Computed values

Formula  Space group  Case  Method  Remark  Result
polar orthorhombic hafnium oxide  Pca2₁  v(O)-C(O) pair, in the lowest form on its migration path  r2SCAN  a rival form or path lies close; not checked against measurements  minimum principal component of the elastic dipole tensor, charge state -2, Fermi level at the valence band maximum (positive for expansion) 4.5 eV; intermediate principal value of the elastic dipole tensor (positive = expansive) for charge state -2, Fermi level at the VBM 7.2 eV; largest eigenvalue of the defect force-dipole tensor at charge -2, with the Fermi level at the valence band edge (positive when the defect expands the lattice) 13.5 eV
L12 Al3Sc  Pm-3m  Fe on Al's site  RPBE  not checked against measurements  lowest eigenvalue of the elastic dipole tensor (positive for lattice expansion) -2.3 eV; intermediate eigenvalue of the elastic dipole tensor (positive for lattice expansion) -2.3 eV; highest principal component of the elastic dipole tensor, P_max (positive for expansion of the host) -1.4 eV
monoclinic ZrO2  P21/c  interstitial In, in the lowest form on its migration path  r2SCAN  a rival form or path lies close; not checked against measurements  minimum principal component of the elastic dipole tensor, charge state +3, Fermi level at the valence band maximum (positive for expansion) 5.1 eV; intermediate principal value of the elastic dipole tensor (positive = expansive) for charge state +3, Fermi level at the VBM 20.1 eV; largest eigenvalue of the defect force-dipole tensor at charge +3, with the Fermi level at the valence band edge (positive when the defect expands the lattice) 27.6 eV
HfZrO4  Pc  Mg on Hf's site next to N on O's site, an ordered alloy, in its lowest form at each charge  HSE06  the supercell may bias an open shell's anisotropy; not checked against measurements  minimum principal component of the elastic dipole tensor, charge state +2, Fermi level at the valence band maximum (positive for expansion) -1.6 eV; intermediate principal value of the elastic dipole tensor (positive = expansive) for charge state +2, Fermi level at the VBM 4.9 eV; largest eigenvalue of the defect force-dipole tensor at charge +2, with the Fermi level at the valence band edge (positive when the defect expands the lattice) 11.9 eV
beta-gallium oxide  C2/m  point defect Clᵢ, in the lowest form on its migration path  PBEsol  a rival form or path lies close; not checked against measurements  minimum principal component of the elastic dipole tensor, charge state -1, Fermi level at the valence band maximum (positive for expansion) 14.3 eV; intermediate principal value of the elastic dipole tensor (positive = expansive) for charge state -1, Fermi level at the VBM 18.5 eV; largest eigenvalue of the defect force-dipole tensor at charge -1, with the Fermi level at the valence band edge (positive when the defect expands the lattice) 22.9 eV
α-Al2O3  R-3c  interstitial Pt, in its lowest form at each charge  r2SCAN  the supercell may bias an open shell's anisotropy; not checked against measurements  minimum principal component of the elastic dipole tensor, charge state +1, Fermi level at the valence band maximum (positive for expansion) 24.8 eV; intermediate principal value of the elastic dipole tensor (positive = expansive) for charge state +1, Fermi level at the VBM 32.0 eV; largest eigenvalue of the defect force-dipole tensor at charge +1, with the Fermi level at the valence band edge (positive when the defect expands the lattice) 47.0 eV
alpha-quartz SiO2  P3221  Cr on Si's site, in its lowest form at each charge  DD-r2SCAN  the supercell may bias an open shell's anisotropy; not checked against measurements  minimum principal component of the elastic dipole tensor, charge state -1, Fermi level at the valence band maximum (positive for expansion) 1.4 eV; intermediate principal value of the elastic dipole tensor (positive = expansive) for charge state -1, Fermi level at the VBM 1.8 eV; largest eigenvalue of the defect force-dipole tensor at charge -1, with the Fermi level at the valence band edge (positive when the defect expands the lattice) 7.7 eV
zinc-blende aluminum arsenide  -  point defect Pᵢ, in the lowest form on its migration path  PBEsol  not checked against measurements  minimum principal component of the elastic dipole tensor, charge state -1, Fermi level at the valence band maximum (positive for expansion) 1.4 eV; intermediate principal value of the elastic dipole tensor (positive = expansive) for charge state -1, Fermi level at the VBM 9.4 eV; largest eigenvalue of the defect force-dipole tensor at charge -1, with the Fermi level at the valence band edge (positive when the defect expands the lattice) 12.6 eV
cubic boron arsenide  -  point defect v(B), in its lowest form at each charge  HSE06  the spin is unsure; not checked against measurements  minimum principal component of the elastic dipole tensor, charge state -1, Fermi level at the valence band maximum (positive for expansion) -4.8 eV; intermediate principal value of the elastic dipole tensor (positive = expansive) for charge state -1, Fermi level at the VBM -4.8 eV; largest eigenvalue of the defect force-dipole tensor at charge -1, with the Fermi level at the valence band edge (positive when the defect expands the lattice) 4.8 eV
zinc-blende boron nitride  -  point defect Bᵢ, in its lowest form at each charge  HSE06  not checked against measurements  minimum principal component of the elastic dipole tensor, charge state +1, Fermi level at the valence band maximum (positive for expansion) 19.2 eV; intermediate principal value of the elastic dipole tensor (positive = expansive) for charge state +1, Fermi level at the VBM 19.2 eV; largest eigenvalue of the defect force-dipole tensor at charge +1, with the Fermi level at the valence band edge (positive when the defect expands the lattice) 44.5 eV
InGaZnO₄ (IGZO)  P2/m  point defect Hᵢ, with its cations ordered, in its lowest form at each charge  r2SCAN  not checked against measurements  minimum principal component of the elastic dipole tensor, charge state +1, Fermi level at the valence band maximum (positive for expansion) 1.9 eV; intermediate principal value of the elastic dipole tensor (positive = expansive) for charge state +1, Fermi level at the VBM 4.9 eV; largest eigenvalue of the defect force-dipole tensor at charge +1, with the Fermi level at the valence band edge (positive when the defect expands the lattice) 10.5 eV
4H-silicon carbide  P6₃mc  v(C)-v(C) pair, in its lowest form at each charge  HSE06  not checked against measurements  minimum principal component of the elastic dipole tensor, charge state +2, Fermi level at the valence band maximum (positive for expansion) -16.9 eV; intermediate principal value of the elastic dipole tensor (positive = expansive) for charge state +2, Fermi level at the VBM -6.3 eV; largest eigenvalue of the defect force-dipole tensor at charge +2, with the Fermi level at the valence band edge (positive when the defect expands the lattice) 13.7 eV
beta-silicon nitride  -  v(N)-Si(N) pair, in its lowest form at each charge  DD-r2SCAN  not checked against measurements  minimum principal component of the elastic dipole tensor, charge state -2, Fermi level at the valence band maximum (positive for expansion) -2.7 eV; intermediate principal value of the elastic dipole tensor (positive = expansive) for charge state -2, Fermi level at the VBM 20.8 eV; largest eigenvalue of the defect force-dipole tensor at charge -2, with the Fermi level at the valence band edge (positive when the defect expands the lattice) 36.8 eV
α-calcium fluoride  -  point defect Hᵢ, in its lowest form at each charge  HSE06  not checked against measurements  minimum principal component of the elastic dipole tensor, charge state +1, Fermi level at the valence band maximum (positive for expansion) 1.1 eV; intermediate principal value of the elastic dipole tensor (positive = expansive) for charge state +1, Fermi level at the VBM 2.0 eV; largest eigenvalue of the defect force-dipole tensor at charge +1, with the Fermi level at the valence band edge (positive when the defect expands the lattice) 7.6 eV
diamond cubic Si  Fd-3m  Rh on Si's site, in its lowest form at each charge  r2SCAN  -  minimum principal component of the elastic dipole tensor for q = 0 (positive = expansive) -5.3 eV; median of the three elastic dipole tensor eigenvalues for the defect with charge 0 (positive when the crystal tends to expand) -4.5 eV; largest principal value of the elastic dipole tensor in charge state 0 (positive for lattice expansion) 3.3 eV
C16 copper dialuminide  -  point defect Ni(Cu)  RPBE  not checked against measurements  lowest eigenvalue of the elastic dipole tensor (positive for lattice expansion) -2.0 eV; intermediate eigenvalue of the elastic dipole tensor (positive for lattice expansion) -1.7 eV; highest principal component of the elastic dipole tensor, P_max (positive for expansion of the host) -1.7 eV
diamond (carbon)  -  v(C)-B(C) pair, in the lowest form on its migration path  r2SCAN  this method missed its lab check  minimum principal component of the elastic dipole tensor, charge state -1, Fermi level at the valence band maximum (positive for expansion) -8.1 eV; intermediate principal value of the elastic dipole tensor (positive = expansive) for charge state -1, Fermi level at the VBM 9.3 eV; largest eigenvalue of the defect force-dipole tensor at charge -1, with the Fermi level at the valence band edge (positive when the defect expands the lattice) 9.3 eV
Nb (niobium)  Im-3m  v(Nb)-Mn(Nb) pair, in the lowest form on its migration path  RPBE  the same calculation in PBEsol missed its lab check  lowest eigenvalue of the elastic dipole tensor (positive for lattice expansion) -16.3 eV; intermediate eigenvalue of the elastic dipole tensor (positive for lattice expansion) -16.3 eV; highest principal component of the elastic dipole tensor, P_max (positive for expansion of the host) -15.4 eV
cubic scandium oxide  Ia-3  v(O)-Cl(O) pair, in the lowest form on its migration path  HSE06  a rival form or path lies close; not checked against measurements  minimum principal component of the elastic dipole tensor, charge state +3, Fermi level at the valence band maximum (positive for expansion) 7.7 eV; intermediate principal value of the elastic dipole tensor (positive = expansive) for charge state +3, Fermi level at the VBM 18.0 eV; largest eigenvalue of the defect force-dipole tensor at charge +3, with the Fermi level at the valence band edge (positive when the defect expands the lattice) 20.4 eV
diamond-cubic germanium  -  Oᵢ-v(Ge) pair, in its lowest form at each charge  r2SCAN  -  minimum principal component of the elastic dipole tensor, charge state -1, Fermi level at the valence band maximum (positive for expansion) -12.2 eV; intermediate principal value of the elastic dipole tensor (positive = expansive) for charge state -1, Fermi level at the VBM -5.0 eV; largest eigenvalue of the defect force-dipole tensor at charge -1, with the Fermi level at the valence band edge (positive when the defect expands the lattice) 2.9 eV
bixbyite In2O3  Ia-3  N on O's site next to interstitial H, in its lowest form at each charge  r2SCAN  the pair may not be bound; the supercell may bias an open shell's anisotropy; not checked against measurements  minimum principal component of the elastic dipole tensor, charge state +3, Fermi level at the valence band maximum (positive for expansion) 9.6 eV; intermediate principal value of the elastic dipole tensor (positive = expansive) for charge state +3, Fermi level at the VBM 14.8 eV; largest eigenvalue of the defect force-dipole tensor at charge +3, with the Fermi level at the valence band edge (positive when the defect expands the lattice) 18.2 eV
wurtzite aluminum nitride  -  O(N)-C(N) pair, in its lowest form at each charge  HSE06  not checked against measurements  minimum principal component of the elastic dipole tensor, charge state +1, Fermi level at the valence band maximum (positive for expansion) 1.4 eV; intermediate principal value of the elastic dipole tensor (positive = expansive) for charge state +1, Fermi level at the VBM 3.0 eV; largest eigenvalue of the defect force-dipole tensor at charge +1, with the Fermi level at the valence band edge (positive when the defect expands the lattice) 6.8 eV
hexagonal gallium nitride  -  F(N)-F(N) pair, in its lowest form at each charge  r2SCAN  not checked against measurements  minimum principal component of the elastic dipole tensor for q = 0 (positive = expansive) 1.4 eV; median of the three elastic dipole tensor eigenvalues for the defect with charge 0 (positive when the crystal tends to expand) 12.4 eV; largest principal value of the elastic dipole tensor in charge state 0 (positive for lattice expansion) 19.5 eV
wurtzite zinc oxide  P6₃mc  point defect Mn(Zn), in its lowest form at each charge  HSE06  not checked against measurements  minimum principal component of the elastic dipole tensor, charge state +2, Fermi level at the valence band maximum (positive for expansion) 2.3 eV; intermediate principal value of the elastic dipole tensor (positive = expansive) for charge state +2, Fermi level at the VBM 4.8 eV; largest eigenvalue of the defect force-dipole tensor at charge +2, with the Fermi level at the valence band edge (positive when the defect expands the lattice) 8.6 eV
zinc-blende gallium phosphide  F-43m  point defect v(Ga), in its lowest form at each charge  r2SCAN  not checked against measurements  minimum principal component of the elastic dipole tensor, charge state -1, Fermi level at the valence band maximum (positive for expansion) -7.3 eV; intermediate principal value of the elastic dipole tensor (positive = expansive) for charge state -1, Fermi level at the VBM -6.9 eV; largest eigenvalue of the defect force-dipole tensor at charge -1, with the Fermi level at the valence band edge (positive when the defect expands the lattice) -1.5 eV
rutile tin dioxide  P4₂/mnm  point defect v(O), in its lowest form at each charge  DD-r2SCAN  not checked against measurements  minimum principal component of the elastic dipole tensor, charge state +2, Fermi level at the valence band maximum (positive for expansion) -8.8 eV; intermediate principal value of the elastic dipole tensor (positive = expansive) for charge state +2, Fermi level at the VBM 6.7 eV; largest eigenvalue of the defect force-dipole tensor at charge +2, with the Fermi level at the valence band edge (positive when the defect expands the lattice) 9.8 eV
Si2N2O  Cmc21  interstitial Ge, in the lowest form on its migration path  PBEsol  not checked against measurements  minimum principal component of the elastic dipole tensor, charge state +2, Fermi level at the valence band maximum (positive for expansion) -5.5 eV; intermediate principal value of the elastic dipole tensor (positive = expansive) for charge state +2, Fermi level at the VBM -3.0 eV; largest eigenvalue of the defect force-dipole tensor at charge +2, with the Fermi level at the valence band edge (positive when the defect expands the lattice) 2.0 eV
θ-TaN  P-6m2  Mg on Ta's site  RPBE  not checked against measurements  lowest eigenvalue of the elastic dipole tensor (positive for lattice expansion) -5.1 eV; intermediate eigenvalue of the elastic dipole tensor (positive for lattice expansion) 2.2 eV; highest principal component of the elastic dipole tensor, P_max (positive for expansion of the host) 2.2 eV
hcp Co  P63/mmc  Zn on Co's site next to a vacancy of Co, in the lowest form on its migration path  PBEsol  a rival form or path lies close; the same calculation in RPBE missed its lab check  lowest eigenvalue of the elastic dipole tensor (positive for lattice expansion) -3.3 eV; intermediate eigenvalue of the elastic dipole tensor (positive for lattice expansion) -2.0 eV; highest principal component of the elastic dipole tensor, P_max (positive for expansion of the host) -1.1 eV
C-type yttrium oxide  -  point defect Sn(Y), in its lowest form at each charge  r2SCAN  not checked against measurements  minimum principal component of the elastic dipole tensor, charge state +1, Fermi level at the valence band maximum (positive for expansion) -8.1 eV; intermediate principal value of the elastic dipole tensor (positive = expansive) for charge state +1, Fermi level at the VBM -8.1 eV; largest eigenvalue of the defect force-dipole tensor at charge +1, with the Fermi level at the valence band edge (positive when the defect expands the lattice) -6.0 eV